DFT results

Within r²SCAN+U, CrO4U (space group Pbcn, No. 60) is found to have a mean force-constant self-term for Cr of 356 N/m, a mean force-constant self-term for U of 406 N/m and a mean force-constant self-term for O of 182 N/m.